First-principles data

- Pr2O2Te (I4/mmm): r2SCAN Bader volume averaged over Pr sites 19.1 Å³, Bader volume averaged over O sites 13.9 Å³, Bader volume averaged over Te sites 43.6 Å³
- hexagonal Y₂MnAl₃ (No. 194): r2SCAN+SOC anisotropy constant K -0.057 MJ/m³, magnetic anisotropy energy (MAE) -0.043 meV per magnetic atom, spin magnetisation 0.35 T
- tetragonal La₂AgAu₃Ge₄ (No. 115): r2SCAN interband ε_2 at 3 eV 13, interband ε_2 at 5 eV 7.2
- monoclinic Ca₃Al₂(SO₄)(OH)₂F₈·2H₂O (No. 15): r2SCAN modulus of elasticity in shear 32.2 GPa, Young's modulus E 83.2 GPa, Poisson ratio 0.29, ρ 2.75 g cm⁻³, inverse volume compressibility 64.9 GPa, universal anisotropy 0.61; vs expt.: density 2.738 g/cm³ (creedite, single crystal, calculated from X-ray cell)
- monoclinic Tl(NH₃)₂Br (No. 15): HSE06 calculated direct band gap 4.49 eV, bandgap calculated with spin–orbit coupling (SOC) 4.30 eV, calculated minimum direct band gap with spin-orbit coupling 4.31 eV
- rhombohedral Y₇BCl₁₂ (No. 148): r2SCAN+rVV10 Y 4d projected DOS at the Fermi level (states/eV per Y atom) 0.67, B 2p projected DOS at the Fermi level (states/eV per B atom) 0.030, Cl 3p projected DOS at the Fermi level (states/eV per Cl atom) 0.031
- MgGa8Al2 (P-1): r2SCAN real part of the dielectric function at 633 nm -53, dielectric loss factor ε″ at 633 nm wavelength 25
- NaLaNb4O12 (I4/mmm): r2SCAN conduction-band effective mass parallel to the ab plane 0.32 mₑ
- Ag11Sb3 (Amm2): r2SCAN Bader volume averaged over Ag sites 17.9 Å³, Bader volume averaged over Sb sites 23.3 Å³
- orthorhombic W₂C (No. 58): r2SCAN density of electronic states at ε_F 0.47 per eV per atom
- hexagonal EuCuSb (No. 194): r2SCAN abs(C_Q) for Cu 35.6 MHz, highest pure quadrupole resonance frequency of copper 17.8 MHz, principal component of the electric field gradient at the antimony site -7.74 ×10²¹ V/m², EFG asymmetry (Sb) 0.00, abs(C_Q) for Sb 102 MHz, highest pure quadrupole resonance frequency of antimony 30.5 MHz
- cubic Rb₂NaCrCl₆ (No. 225): r2SCAN+U+rVV10 d_NN(Cr–Cl) 2.35 Å, d_NN(Na–Cl) 2.67 Å, d_NN(Rb–Cl) 3.56 Å
- hexagonal Ti₃Fe₂Sn₃ (No. 189): r2SCAN ω_p 2.30 eV, root-mean-square Fermi velocity 3.24 ×10⁵ m/s, ρλ 30.9 ×10⁻¹⁶ Ω m², plasma frequency along the direction where it is lowest 1.68 eV, largest principal value of ω_p 3.20 eV, resistivity scaling figure of merit ρλ for the best axis 16.6 ×10⁻¹⁶ Ω m²
- Ge14Si15P3 (P1): r2SCAN phosphorus 3p occupation number per atom 3.5, centre of gravity of the occupied P 3p states with respect to the Fermi energy -5.39 eV
- Sn3Sb4 (P-43m): HSE06 calculated direct band gap 0.42 eV, bandgap calculated with spin–orbit coupling (SOC) 0.24 eV, calculated minimum direct band gap with spin-orbit coupling 0.26 eV
- orthorhombic LaAsTe (No. 62): r2SCAN+rVV10 Bader volume averaged over La sites 21.9 Å³, Bader volume averaged over As sites 26.3 Å³, Bader volume averaged over Te sites 37.2 Å³
- rhombohedral La₃PrZr₄O₁₄ (No. 166): r2SCAN d_NN(Zr–O) 2.10 Å, d_NN(La–O) 2.34 Å, d_NN(Pr–O) 2.34 Å
- Ag2MgF4 (I4/mmm): r2SCAN electron effective mass for density of states calculations 0.50 mₑ, conduction band effective density of states N_c at 300 K 8.8e+18 per cm³, ΔE to next CB 4.03 eV, m_h 6.9 mₑ, DOS effective mass m*_DOS (holes) 21 mₑ, 300 K effective density of valence-band states N_V 2.5e+21 per cm³
- C10H8I2N2O2Pb (C2/c): HSE06 calculated bandgap energy 3.09 eV
- rhombohedral MgHfO₃ (No. 161): GW (G0W0 from r2SCAN) calculated bandgap energy 7.67 eV
- monoclinic Ba₃Sn₂P₄ (No. 15): r2SCAN+rVV10 shifted to the HSE06 gap refractive index n for 589 nm light polarised at 7° to the c axis 3.22, index of refraction for b-polarized light (589 nm) 2.91, refractive index nearly perpendicular to (100) at a wavelength of 589 nm 3.47
- tetragonal LiEuPS₄ (No. 142): r2SCAN d_NN(P–S) 2.05 Å, d_NN(Li–S) 2.41 Å, d_NN(Eu–S) 3.04 Å
- orthorhombic Sn₅SbSe₇ (No. 63): r2SCAN+rVV10 tin 5s occupation number per atom 1.8, centre of gravity of the occupied Sn 5s states with respect to the Fermi energy -6.06 eV, tin 5p occupation number per atom 1.8, antimony 5s occupation number per atom 1.9, centre of gravity of the occupied Sb 5s states with respect to the Fermi energy -8.88 eV, antimony 5p occupation number per atom 2.5
- monoclinic K₂Li₂P₂O₇ (No. 15): HSE06 calculated direct band gap 7.09 eV, bandgap calculated with spin–orbit coupling (SOC) 7.09 eV